Computed values

r2SCAN run on B2 DyAl(211) surface finished: surface energy = 1.30 J/m²
r2SCAN run on B2 TiTc(110) surface finished: surface energy = 2.64 J/m²
r²SCAN+rVV10 run on Si₂BAs(11-20) surface [R3m, #160] finished: surface energy = 1.48 J/m²
r2SCAN run on NaGeAs(0001) surface [P6₃mc, #186] finished: surface energy = 0.49 J/m²
r2SCAN run on thallium zinc chloride (Tl₃ZnCl₅) [I4/mcm, #140], (101) surface plane finished: surface energy = 0.15 J/m²
r2SCAN run on rock-salt VH(111) surface finished: surface energy = 0.79 J/m²
r2SCAN run on gold zinc antimonide (Au₈Zn₂Sb) [R-3c, #167], (10-11) surface plane finished: surface energy = 0.65 J/m²
r2SCAN run on Mg8CdBe7Te16 [I-4], (100) surface finished: surface energy = 0.37 J/m²
r²SCAN+rVV10 run on copper indium aluminum antimonide (CuIn₃Al₈Sb₁₂) [P1, #1], (1-32) surface plane finished: surface energy = 0.70 J/m²
r²SCAN+rVV10 run on YB4 [P4/mbm], (111) surface finished: surface energy = 2.32 J/m²
r2SCAN run on MnFeGa2 [P4/mmm], (110) surface finished: surface energy = 1.55 J/m²
r2SCAN run on Dy₃Ni₂B₂N₃(110) surface [I4/mmm, #139], treated as non-magnetic finished: surface energy = 1.56 J/m²
r2SCAN run on SrIrP [P213], (211) surface finished: surface energy = 1.25 J/m²
r2SCAN run on PaPt2Al [P63/mmc], (0001) surface finished: surface energy = 1.82 J/m²
r2SCAN run on intermetallic YMgAu(20-21) surface [P-62m, #189] finished: surface energy = 1.14 J/m²
r²SCAN+rVV10 run on SrYCuTe3 [Cmcm], (011) surface finished: surface energy = 0.51 J/m²
r2SCAN run on intermetallic Sc₃Ni₂Al₄(12-31) surface [P-6, #174], treated as non-magnetic finished: surface energy = 1.82 J/m²
r2SCAN run on ordered Mg₀.₁₂₅Cd₀.₈₇₅BeSi₂As₄(102) surface [I-4, #82] finished: surface energy = 0.76 J/m²
r²SCAN+rVV10 run on Cs₃Bi₂I₆Cl₃(0001) surface [P-3m1, #164] finished: surface energy = 0.11 J/m²
r2SCAN run on Cs₂GeTe₃O₁₂(01-12) surface [R-3m, #166] finished: surface energy = 1.10 J/m²
r2SCAN run on SrInGeH(01-11) surface [P3m1, #156] (remark: may be polar) finished: surface energy = 0.82 J/m²
r²SCAN+rVV10 run on tsumoite (BiTe), (0001) surface plane finished: surface energy = 0.16 J/m²
r2SCAN run on Sr2PdSn6 [Cmce], (101) surface finished: surface energy = 0.71 J/m²
r2SCAN run on NaErCl4 [P2/c], (010) surface finished: surface energy = 0.17 J/m²